Relaxed structures from a DFT study of S on Si's site at the perfect screw dislocation in Si (Fd-3m)

They can include metastable forms and reference structures, such as a clean host or a free molecule. Learned potentials proposed many of the starting structures, and made any amorphous part.

The defect in the dipole's cell (SSi575), relaxed in r2SCAN:
576
Lattice="20.3435 -18.8596 1.9249 19.8426 18.8596 -1.9245 0 0 15.3992" pbc="T T T"
Si 28.887 9.816 -0.939
Si 13.282 8.966 -0.691
Si 26.654 9.072 -0.715
Si 13.277 6.611 -0.624
Si 15.502 9.77 -0.553
Si 24.412 13.01 -0.569
Si 17.762 5.875 -0.456
Si 24.437 5.926 -0.509
Si 19.972 9.038 -0.488
Si 22.194 9.844 -0.525
Si 15.504 12.127 -0.528
Si 22.189 12.203 -0.482
Si 19.98 6.682 -0.439
Si 17.722 12.93 -0.45
Si 22.234 2.766 -0.282
Si 17.79 3.521 -0.313
Si 17.704 15.285 -0.327
Si 19.915 16.102 -0.301
Si 19.856 18.454 -0.061
Si 15.735 0.362 -0.025
Si 39.072 0.381 -0.011
Si 13.571 -0.454 0.051
Si 5.598 0.444 0.077
S 32.593 2.445 0.223
Si 34.655 3.447 0.241
Si 24.653 -3.498 0.4
Si 13.504 -2.814 0.361
Si 28.826 0.548 0.351
Si 5.487 2.788 0.353
Si 26.876 -2.684 0.545
Si 11.319 -3.704 0.646
Si 7.718 3.512 0.605
Si 11.305 -6.023 0.723
Si 7.71 5.887 0.701
Si 29.143 -6.663 0.838
Si 30.013 6.677 0.904
Si 30.009 9.033 0.939
Si 9.924 6.656 1.049
Si 9.924 9.021 0.969
Si 9.053 -6.686 1.051
Si 31.358 -5.893 1.176
Si 27.757 6.005 1.209
Si 12.159 9.766 1.188
Si 31.348 -3.516 1.27
Si 27.709 3.689 1.327
Si 14.408 5.845 1.348
Si 25.544 9.851 1.255
Si 25.544 12.215 1.307
Si 6.765 -2.663 1.378
Si 12.204 2.678 1.351
Si 16.631 6.643 1.443
Si 23.32 6.707 1.424
Si 16.625 9 1.388
Si 23.317 9.064 1.384
Si 18.846 9.804 1.435
Si 14.375 12.923 1.375
Si 4.546 -3.486 1.498
Si 33.577 -2.789 1.49
Si 14.425 3.486 1.496
Si 21.102 5.902 1.494
Si 18.84 12.16 1.47
Si 21.057 12.966 1.464
Si 10.287 -0.55 1.602
Si 18.913 2.733 1.646
Si 25.534 2.802 1.569
Si 21.123 3.546 1.631
Si 21.032 15.32 1.596
Si 33.478 -0.436 1.78
Si 23.342 -0.382 1.929
Si 35.709 0.349 1.878
Si 2.201 0.416 1.897
Si 12.406 0.353 1.885
Si 18.989 0.383 1.911
Si 25.507 0.441 1.859
Si 16.782 -0.433 1.958
Si 6.679 -0.338 2.023
Si 19.164 -16.128 2.156
Si 21.373 -15.307 2.189
Si 21.279 -3.544 2.212
Si 16.831 -2.787 2.188
Si 35.619 2.689 2.225
Si 21.347 -12.952 2.325
Si 19.083 -6.71 2.338
Si 21.303 -5.9 2.349
Si 14.619 -3.592 2.292
Si 23.49 -2.725 2.26
Si 4.361 3.577 2.278
Si 16.863 -12.253 2.366
Si 23.565 -12.147 2.403
Si 16.859 -9.883 2.422
Si 23.565 -9.789 2.438
Si 19.086 -9.071 2.378
Si 14.629 -5.947 2.421
Si 14.615 -13.051 2.455
Si 25.79 -6.624 2.515
Si 10.155 -2.773 2.513
Si 12.403 -9.093 2.629
Si 25.784 -8.98 2.577
Si 12.414 -6.744 2.635
Si 28.038 -3.487 2.588
Si 30.917 3.623 2.618
Si 28.026 -5.856 2.703
Si 8.815 2.87 2.652
Si 31.08 5.921 2.814
Si 8.713 0.563 2.928
Si 28.794 0.617 2.868
Si 28.885 9.836 2.925
Si 7.934 -5.866 3.043
Si 11.059 5.851 3.042
Si 32.505 -6.742 3.1
Si 7.947 -3.497 3.155
Si 30.244 -2.755 3.217
Si 28.798 2.925 3.225
Si 11.063 3.484 3.183
Si 13.283 6.637 3.231
Si 26.652 6.726 3.188
Si 13.276 9 3.163
Si 26.654 9.081 3.165
Si 15.502 9.783 3.292
Si 22.191 9.837 3.322
Si 15.495 12.142 3.313
Si 24.41 12.999 3.27
Si 34.706 -3.576 3.417
Si 17.756 5.865 3.391
Si 24.431 5.934 3.351
Si 19.975 6.674 3.407
Si 19.971 9.031 3.358
Si 22.189 12.194 3.363
Si 17.716 12.939 3.399
Si 36.924 -2.786 3.532
Si 3.398 -2.719 3.478
Si 15.564 2.697 3.478
Si 17.779 3.51 3.533
Si 24.429 3.58 3.493
Si 17.695 15.296 3.522
Si 22.227 2.768 3.585
Si 19.907 16.106 3.551
Si 26.766 -0.325 3.74
Si 3.246 -0.378 3.811
Si 36.878 -0.434 3.761
Si 15.607 0.354 3.833
Si 22.292 0.416 3.842
Si 32.474 0.408 3.809
Si 39.083 0.383 3.814
Si 19.836 18.457 3.81
Si 13.382 -0.461 3.933
Si 20.103 -0.405 3.865
Si 5.41 0.437 3.893
Si 22.495 -16.094 4.089
Si 18.008 -15.349 4.1
Si 17.951 -3.574 4.128
Si 20.162 -2.757 4.108
Si 30.377 -0.534 4.136
Si 24.636 -3.485 4.248
Si 13.491 -2.805 4.21
Si 5.475 2.796 4.202
Si 34.459 3.49 4.203
Si 17.999 -12.995 4.269
Si 24.687 -12.93 4.331
Si 20.221 -12.185 4.258
Si 20.215 -9.827 4.304
Si 22.439 -9.019 4.347
Si 15.751 -6.734 4.332
Si 22.436 -6.66 4.299
Si 17.969 -5.93 4.257
Si 32.211 2.737 4.314
Si 13.49 -12.258 4.448
Si 15.744 -9.093 4.363
Si 24.658 -5.848 4.396
Si 26.854 -2.657 4.368
Si 26.909 -12.148 4.504
Si 13.525 -9.901 4.502
Si 26.909 -9.793 4.517
Si 11.259 -3.527 4.461
Si 7.659 3.687 4.491
Si 11.263 -5.901 4.56
Si 7.67 6.006 4.566
Si 29.145 -6.681 4.691
Si 29.138 -9.04 4.764
Si 29.983 6.728 4.768
Si 9.928 9.028 4.82
Si 29.996 9.07 4.818
Si 9.046 -6.663 4.913
Si 9.922 6.669 4.894
Si 31.397 -6.013 5.01
Si 31.408 -3.693 5.079
Si 27.778 5.91 5.082
Si 12.157 9.779 5.064
Si 25.525 9.878 5.108
Si 6.776 -2.696 5.199
Si 12.216 2.649 5.229
Si 27.712 3.537 5.224
Si 14.409 5.832 5.195
Si 16.628 8.996 5.23
Si 23.308 9.069 5.238
Si 25.529 12.23 5.164
Si 14.381 12.916 5.233
Si 4.555 -3.503 5.334
Si 33.59 -2.793 5.345
Si 21.093 5.906 5.345
Si 16.632 6.638 5.291
Si 23.31 6.712 5.278
Si 18.85 9.802 5.281
Si 18.846 12.159 5.312
Si 21.066 12.968 5.31
Si 8.695 0.532 5.449
Si 25.514 2.794 5.444
Si 14.436 3.469 5.351
Si 21.046 15.325 5.437
Si 18.901 2.735 5.497
Si 21.108 3.551 5.486
Si 33.652 -0.429 5.633
Si 6.577 -0.371 5.726
Si 18.97 0.383 5.738
Si 25.674 0.448 5.683
Si 35.823 0.364 5.735
Si 16.78 -0.436 5.762
Si 23.455 -0.374 5.775
Si 2.2 0.414 5.793
Si 12.304 0.323 5.879
Si 19.147 -16.128 5.995
Si 21.364 -15.315 6.028
Si 16.825 -2.787 6.028
Si 35.648 2.704 6.05
Si 14.616 -3.596 6.136
Si 21.287 -3.533 6.067
Si 23.501 -2.717 6.12
Si 4.355 3.574 6.129
Si 21.349 -12.96 6.171
Si 16.872 -12.216 6.217
Si 19.093 -9.054 6.23
Si 19.09 -6.697 6.191
Si 21.31 -5.889 6.201
Si 14.65 -13.016 6.315
Si 23.569 -12.155 6.252
Si 16.872 -9.858 6.272
Si 23.562 -9.799 6.286
Si 14.63 -5.95 6.262
Si 25.789 -9.015 6.419
Si 12.407 -6.731 6.436
Si 25.784 -6.652 6.357
Si 28.007 -3.497 6.407
Si 8.825 2.756 6.357
Si 31.108 3.479 6.419
Si 12.397 -9.088 6.452
Si 28.009 -5.864 6.544
Si 10.165 -2.883 6.507
Si 31.123 5.851 6.581
Si 30.36 -0.569 6.652
Si 10.269 -0.577 6.782
Si 28.874 9.848 6.788
Si 7.916 -5.859 6.907
Si 30.256 -2.877 6.923
Si 11.041 5.847 6.885
Si 32.501 -6.725 6.995
Si 7.917 -3.495 7.037
Si 11.031 3.478 7.005
Si 26.638 6.742 7
Si 13.283 8.966 7.006
Si 26.645 9.089 6.995
Si 28.901 2.773 7.11
Si 13.278 6.61 7.074
Si 15.505 9.765 7.138
Si 24.412 13.01 7.134
Si 17.763 5.876 7.246
Si 24.426 5.934 7.199
Si 19.972 9.038 7.213
Si 22.194 9.845 7.179
Si 15.509 12.119 7.155
Si 22.189 12.203 7.219
Si 17.726 12.927 7.243
Si 34.709 -3.588 7.266
Si 3.42 -2.721 7.318
Si 15.582 2.706 7.341
Si 19.982 6.682 7.264
Si 36.921 -2.784 7.39
Si 22.214 2.768 7.437
Si 17.792 3.522 7.394
Si 24.414 3.58 7.355
Si 17.712 15.282 7.359
Si 19.922 16.1 7.391
Si 32.401 0.332 7.522
Si 36.876 -0.434 7.646
Si 19.868 18.452 7.624
Si 3.381 -0.377 7.665
Si 20.079 -0.405 7.695
Si 26.663 -0.367 7.722
Si 15.738 0.363 7.676
Si 22.283 0.414 7.651
Si 39.066 0.385 7.685
Si 13.573 -0.453 7.752
Si 5.604 0.441 7.773
Si 22.485 -16.092 7.941
Si 18.021 -15.34 7.952
Si 17.942 -3.567 7.976
Si 20.153 -2.755 7.955
Si 28.782 0.543 7.99
Si 5.49 2.786 8.046
Si 34.515 3.47 8.047
Si 18.008 -12.987 8.111
Si 20.227 -12.181 8.104
Si 22.436 -6.664 8.149
Si 17.964 -5.923 8.106
Si 24.643 -3.504 8.1
Si 13.506 -2.812 8.062
Si 24.688 -12.93 8.188
Si 20.22 -9.825 8.151
Si 15.747 -9.085 8.213
Si 22.441 -9.02 8.195
Si 15.744 -6.728 8.184
Si 24.659 -5.862 8.242
Si 26.864 -2.693 8.241
Si 32.296 2.649 8.197
Si 13.512 -12.232 8.285
Si 11.32 -3.7 8.348
Si 7.72 3.511 8.301
Si 26.903 -12.128 8.401
Si 13.518 -9.868 8.35
Si 26.906 -9.778 8.394
Si 11.305 -6.019 8.425
Si 7.71 5.885 8.399
Si 29.142 -6.669 8.535
Si 29.142 -9.034 8.615
Si 30.014 6.664 8.582
Si 30.019 9.026 8.643
Si 9.924 6.654 8.748
Si 9.923 9.018 8.668
Si 9.048 -6.662 8.77
Si 31.358 -5.902 8.875
Si 27.76 6.008 8.902
Si 12.159 9.76 8.887
Si 31.354 -3.528 8.963
Si 27.757 3.69 8.994
Si 14.408 5.845 9.047
Si 25.542 9.855 8.967
Si 25.543 12.219 9.015
Si 6.766 -2.666 9.082
Si 12.203 2.678 9.051
Si 16.631 6.645 9.143
Si 23.322 6.71 9.135
Si 16.624 9.001 9.086
Si 23.315 9.067 9.092
Si 18.845 9.805 9.135
Si 14.39 12.887 9.067
Si 4.546 -3.486 9.199
Si 33.59 -2.813 9.195
Si 14.423 3.486 9.197
Si 21.103 5.903 9.201
Si 18.839 12.16 9.168
Si 21.056 12.967 9.164
Si 10.287 -0.549 9.304
Si 25.57 2.799 9.264
Si 21.032 15.321 9.294
Si 18.914 2.735 9.358
Si 21.124 3.547 9.352
Si 33.488 -0.47 9.453
Si 23.337 -0.38 9.632
Si 2.21 0.416 9.589
Si 12.406 0.354 9.585
Si 18.99 0.384 9.616
Si 25.502 0.439 9.559
Si 35.71 0.354 9.573
Si 16.783 -0.433 9.661
Si 6.68 -0.339 9.724
Si 19.156 -16.123 9.843
Si 21.368 -15.305 9.88
Si 21.28 -3.54 9.913
Si 16.832 -2.786 9.889
Si 35.671 2.701 9.905
Si 21.347 -12.951 10.021
Si 19.088 -6.701 10.038
Si 21.306 -5.894 10.049
Si 14.62 -3.591 9.992
Si 23.49 -2.722 9.961
Si 4.368 3.577 9.971
Si 16.878 -12.222 10.063
Si 23.565 -12.147 10.101
Si 16.873 -9.864 10.119
Si 23.564 -9.789 10.136
Si 19.095 -9.058 10.077
Si 14.631 -5.947 10.121
Si 14.655 -13.028 10.152
Si 25.789 -6.626 10.213
Si 10.155 -2.772 10.216
Si 12.41 -9.094 10.327
Si 25.784 -8.982 10.275
Si 12.416 -6.745 10.334
Si 28.039 -3.494 10.282
Si 31.161 3.471 10.267
Si 28.027 -5.862 10.4
Si 8.813 2.869 10.351
Si 31.156 5.834 10.429
Si 28.804 0.571 10.511
Si 8.712 0.564 10.629
Si 28.901 9.806 10.634
Si 11.057 5.851 10.742
Si 32.508 -6.749 10.798
Si 7.933 -5.86 10.761
Si 28.92 2.871 10.834
Si 7.946 -3.492 10.867
Si 30.251 -2.774 10.911
Si 11.06 3.484 10.883
Si 13.282 6.635 10.931
Si 26.672 6.711 10.895
Si 13.275 8.998 10.864
Si 26.664 9.069 10.868
Si 15.503 9.777 10.996
Si 22.188 9.84 11.026
Si 15.499 12.132 11.018
Si 24.406 13.002 10.974
Si 34.738 -3.627 11.092
Si 17.754 5.868 11.093
Si 24.447 5.929 11.057
Si 19.973 6.677 11.11
Si 19.967 9.033 11.061
Si 22.185 12.197 11.066
Si 17.718 12.935 11.1
Si 36.941 -2.8 11.221
Si 3.397 -2.718 11.179
Si 15.559 2.697 11.18
Si 17.773 3.512 11.237
Si 24.488 3.575 11.204
Si 17.699 15.291 11.221
Si 22.266 2.768 11.293
Si 19.91 16.104 11.252
Si 36.913 -0.446 11.428
Si 26.775 -0.333 11.428
Si 3.246 -0.377 11.509
Si 32.519 0.328 11.497
Si 15.605 0.354 11.534
Si 22.301 0.417 11.549
Si 39.111 0.378 11.501
Si 19.841 18.454 11.51
Si 13.381 -0.462 11.633
Si 20.108 -0.401 11.569
Si 5.41 0.438 11.593
Si 22.505 -16.093 11.775
Si 18.043 -15.345 11.805
Si 17.954 -3.57 11.829
Si 20.165 -2.754 11.809
Si 30.39 -0.549 11.812
Si 24.64 -3.483 11.947
Si 13.49 -2.807 11.911
Si 5.473 2.797 11.901
Si 34.546 3.483 11.886
Si 18.01 -12.99 11.962
Si 24.688 -12.929 12.028
Si 20.229 -12.179 11.957
Si 20.221 -9.822 12.003
Si 22.444 -9.015 12.047
Si 15.755 -6.729 12.033
Si 22.44 -6.656 11.999
Si 17.973 -5.925 11.957
Si 13.538 -12.247 12.13
Si 15.756 -9.087 12.062
Si 24.663 -5.846 12.095
Si 26.861 -2.659 12.063
Si 32.345 2.643 12.066
Si 26.91 -12.148 12.203
Si 13.538 -9.893 12.203
Si 26.91 -9.792 12.217
Si 11.258 -3.53 12.161
Si 7.658 3.687 12.19
Si 11.265 -5.905 12.26
Si 7.669 6.006 12.266
Si 29.146 -6.683 12.39
Si 29.138 -9.042 12.464
Si 30.046 6.598 12.454
Si 9.927 9.028 12.521
Si 30.031 8.981 12.502
Si 9.055 -6.682 12.62
Si 9.921 6.669 12.594
Si 31.399 -6.024 12.71
Si 31.416 -3.704 12.774
Si 27.816 5.874 12.776
Si 12.157 9.778 12.766
Si 25.529 9.872 12.806
Si 6.772 -2.69 12.903
Si 12.212 2.648 12.929
Si 27.884 3.502 12.925
Si 14.406 5.832 12.895
Si 16.624 8.998 12.937
Si 23.311 9.066 12.936
Si 25.53 12.226 12.862
Si 14.384 12.904 12.942
Si 4.551 -3.501 13.038
Si 33.629 -2.884 13.019
Si 21.096 5.906 13.044
Si 16.629 6.64 12.994
Si 23.315 6.709 12.977
Si 18.847 9.804 12.984
Si 18.843 12.161 13.017
Si 21.062 12.971 13.013
Si 25.626 2.789 13.14
Si 14.43 3.469 13.05
Si 21.041 15.328 13.142
Si 8.693 0.533 13.15
Si 18.906 2.735 13.192
Si 21.117 3.551 13.178
Si 33.749 -0.547 13.251
Si 6.572 -0.367 13.43
Si 35.882 0.331 13.408
Si 18.969 0.383 13.438
Si 25.71 0.444 13.387
Si 16.78 -0.437 13.462
Si 23.478 -0.369 13.477
Si 2.203 0.415 13.494
Si 12.301 0.323 13.578
Si 19.199 -16.13 13.677
Si 21.399 -15.311 13.722
Si 16.825 -2.788 13.729
Si 35.758 2.678 13.687
Si 14.615 -3.599 13.837
Si 21.294 -3.528 13.767
Si 23.511 -2.712 13.82
Si 4.36 3.576 13.832
Si 21.356 -12.956 13.87
Si 16.887 -12.214 13.914
Si 19.099 -9.051 13.93
Si 19.094 -6.694 13.891
Si 21.314 -5.885 13.901
Si 14.668 -13.022 14.01
Si 23.575 -12.15 13.952
Si 16.878 -9.857 13.972
Si 23.568 -9.792 13.986
Si 14.63 -5.954 13.963
Si 12.406 -9.096 14.15
Si 25.796 -9.006 14.119
Si 12.406 -6.737 14.137
Si 25.793 -6.641 14.058
Si 28.024 -3.477 14.106
Si 8.821 2.756 14.058
Si 31.202 3.402 14.149
Si 28.021 -5.851 14.243
Si 10.164 -2.884 14.206
Si 30.371 -0.528 14.331
Si 31.176 5.799 14.347
Si 10.267 -0.578 14.481
Si 7.917 -5.862 14.602
Si 30.285 -2.852 14.618
Si 11.04 5.847 14.585
Si 32.501 -6.727 14.699
Si 7.916 -3.497 14.734
Si 11.028 3.479 14.706
Si 26.654 6.722 14.691
Si 28.989 2.777 14.927
Si 34.716 -3.603 14.979
Si 3.416 -2.719 15.022
Si 15.58 2.705 15.037
Si 24.444 3.572 15.028
Si 36.925 -2.794 15.093
Si 32.533 0.191 15.103
Si 22.291 0.413 15.347
Si 3.375 -0.375 15.371
Si 20.084 -0.405 15.392
Si 26.701 -0.355 15.432
Si 36.885 -0.445 15.352
Si 22.493 -16.091 15.647
Si 18.099 -15.338 15.635
Si 17.943 -3.568 15.675
Si 20.155 -2.756 15.654
Si 18.015 -12.989 15.811
Si 20.233 -12.178 15.805
Si 22.44 -6.66 15.849
Si 17.964 -5.925 15.806
Si 24.69 -12.928 15.889
Si 20.223 -9.823 15.852
Si 15.749 -9.088 15.914
Si 22.444 -9.017 15.896
Si 15.745 -6.73 15.885
Si 24.664 -5.857 15.943
Si 13.529 -12.229 15.976
Si 26.904 -12.126 16.101
Si 13.52 -9.865 16.055
Si 26.908 -9.774 16.095
Si 29.143 -9.029 16.315
